r²SCAN gives Mg14MnSb (magnesium manganese antimonide) [P-6m2] a net spin moment of 0.00 μB/atom.

r²SCAN gives Li4GeO4 [Cmcm] a hydrostatic pressure coefficient of the energy gap of 48.4 meV/GPa, a calculated dE_g/d ln V of -4.39 eV, a calculated direct band gap deformation potential ∂Eg,dir/∂ln V of -4.39 eV and a B of 90.6 GPa.

r²SCAN gives YScHf2P4 [P2/m] a mean ε2 over 800–2500 nm (interband only, no Drude term) of 6.7.

r²SCAN gives the Ba-Ni-Al compound BaNi2Al [Pmmn] a mean Bader charge on barium atoms of 1.15 e, a mean Bader charge on nickel atoms of -1.26 e and a mean Bader charge on aluminum atoms of 1.37 e.

r2SCAN+rVV10 shifted to the HSE06 gap gives ZrSn2Cl8 [C2/m] a long-wavelength index of refraction of 2.10, an electronic dielectric constant of 4.40, an index of refraction at 589 nm of 2.20, a double refraction at long wavelengths of 0.068, a birefringence at a wavelength of 589 nm of 0.072 and an Abbe number Vd of 13.

r²SCAN predicts that Na3AsSO3·7H2O [P21] has an average electron effective mass of 0.55 m_e.

r²SCAN gives the Y-Rh-Ir compound Y2RhIr [P4/mmm] a maximum ρλ over the transport axes of 27.3 ×10⁻¹⁶ Ω m² and a current spin polarization of 7 %.

r²SCAN predicts that MoFeB2 (molybdenum iron boride) [Amm2] has an electronic density of states at the Fermi level N(EF) of 0.40 per eV per atom.

r²SCAN gives the Sc-Co-Ru-Sn compound Sc3CoRu2Sn3 [P-62m] a formation energy of -0.53 eV per atom.

r²SCAN gives LaFeNiAs2 (lanthanum iron nickel arsenide) [I-4m2] a magnitude of CQ(As) of 44.3 MHz and a highest pure quadrupole resonance frequency of arsenic of 22.5 MHz.

r2SCAN+rVV10 gives the 119Sn Mössbauer spectrum of La4SnTe3 [I4/mmm] a δ(Sn) relative to CaSnO3 or SnO2 of 1.97 mm/s, a Sn quadrupole splitting of 0.31 mm/s, a principal component of the electric field gradient at the tin site of -3.76 ×10²¹ V/m² and an asymmetry parameter η of the Sn EFG tensor of 0.00.

r²SCAN gives ZrCoAs2 (zirconium cobalt arsenide) [P4/nmm] a Bader volume averaged over Zr sites of 13.8 Å^3, a Bader volume averaged over Co sites of 11.6 Å^3 and a Bader volume averaged over As sites of 19.9 Å^3.

HSE gives Cr4PuSe8 (chromium plutonium selenide) [R-3m] a calculated spin-resolved band gap (one channel) of 2.11 eV.

r²SCAN predicts that W2Ru5AlB2 [P4/mbm] has a V/N of 12.3 Å³ per atom.

r²SCAN predicts that the Ca-Y-Mg compound CaY3Mg8 [P3m1] has an interband ε2 at 0.5 eV of 118, an interband ε2 at 0.75 eV of 63, an interband ε2 at 1 eV of 38, an interband ε2 at 1.25 eV of 21, an interband ε2 at 1.5 eV of 11 and an interband ε2 at 2 eV of 7.3.

r2SCAN+rVV10 predicts that CrHfSe4 (chromium hafnium selenide) [P2/m] has a principal component of the electric field gradient at the chromium site of 2.23 ×10²¹ V/m², an asymmetry parameter η of the Cr EFG tensor of 0.31, a magnitude of CQ(Cr) of 8.09 MHz, a highest pure quadrupole resonance frequency of chromium of 4.11 MHz, a principal component of the electric field gradient at the hafnium site of -6.88 ×10²¹ V/m² and an asymmetry parameter η of the Hf EFG tensor of 0.15.

r²SCAN predicts that CaTi2Rh2 [I4/mmm] has a principal component of the electric field gradient at the calcium site of 0.81 ×10²¹ V/m², an asymmetry parameter η of the Ca EFG tensor of 0.00, a magnitude of CQ(Ca) of 0.802 MHz, a highest pure quadrupole resonance frequency of calcium of 0.172 MHz, a principal component of the electric field gradient at the titanium site of 3.41 ×10²¹ V/m² and an asymmetry parameter η of the Ti EFG tensor of 0.00.

r²SCAN gives the Ag-Zn-In compound Ag8Zn4In [C2/m] a number of 4d electrons per silver atom in filled states of 9.9, an occupied Ag 4d band center relative to the Fermi level of -5.17 eV, a number of 3d electrons per zinc atom in filled states of 10, an occupied Zn 3d band center relative to the Fermi level of -7.76 eV, a number of 5s electrons per indium atom in filled states of 1.5 and an occupied In 5s band center relative to the Fermi level of -6.08 eV.

r²SCAN gives the Hf-Cr-Ir compound Hf2Cr3Ir [P63/mmc] a maximum ρλ over the transport axes of 22.8 ×10⁻¹⁶ Ω m² and a current spin polarization of -18 %.

r2SCAN+rVV10 predicts that LaMnC (lanthanum manganese carbide) [P4/nmm] has a net spin moment of 0.58 μB/atom.

r2SCAN+rVV10 gives Pb2TeS [R-3m] a mh (∥ ab) of 0.15 m_e and a c-axis hole mass mh,c of 0.18 m_e.

r²SCAN gives CeMgN2 (cerium magnesium nitride) [Pnma] a mean Bader charge on cerium atoms of 2.00 e, a mean Bader charge on magnesium atoms of 1.68 e and a mean Bader charge on nitrogen atoms of -1.84 e.

r2SCAN+U predicts that Mn2NbV3O12 [C2/m] has a V/N of 11.6 Å³ per atom.

r²SCAN gives FeIr2 [C2/m] a largest sphere-integrated spin magnetisation of 3.11 Bohr magnetons.

r²SCAN predicts that BaAu6Zn12 [R-3m] has a calculated band-gap energy of 0.00 eV.

r2SCAN+rVV10 gives As2 B1 Cs2 Rb1 [C2/c] a normalized first moment of the occupied As 4s projected density of states about the VBM of -9.43 eV, a number of 4p electrons per arsenic atom in filled states of 4.1 and a normalized first moment of the occupied As 4p projected density of states about the VBM of -1.33 eV.

r²SCAN predicts that Bi3O5 (bismuth oxide) [P-1] has a bulk modulus of 70 GPa.

r²SCAN predicts that La2MoC2 (lanthanum molybdenum carbide) [P42/mnm] has a maximum ρλ over the transport axes of 132 ×10⁻¹⁶ Ω m².

r2SCAN + SOC gives Na3 O3 Se1 V1 [R3c] a SOC-induced valence-band spin splitting of 0.00 meV and a conduction-band spin splitting Δc of 0.00 meV.

r2SCAN shifted to the HSE06 gap gives RbBrF6 [R-3m] a direct optical absorption onset E_onset at 1 μm⁻¹ of 5.20 eV, a calculated excess of the optical onset over the energy gap of 0.04 eV, a direct optical absorption onset E_onset at 10 μm⁻¹ of 5.20 eV, a direct contribution to the absorption coefficient at 589 nm of 0.00 per μm and a limiting efficiency of a 0.5-micrometre-thick solar cell based on the direct absorption spectrum of 0.0 %.

r2SCAN+rVV10 predicts that S9 Sb4 Sr3 [Pna21] has a formation energy of -1.17 eV per atom.

r²SCAN gives SmGG garnet an n-type DOS effective mass of 0.34 m_e, an electron effective density of states (Nc) at 300 K of 5e+18 per cm³, an energy separation to the next conduction band of 0.91 eV, an effective mass of a hole (m*h) of 5.8 m_e, a mdh* of 9.0 m_e and an effective valence band density of states (300 K) of 6.7e+20 per cm³.